First-principles data

[DFT (PBEsol)] MgMnCu2S4 in I-42m, (100) surface, 13.3 Å film: work function = 5.1 eV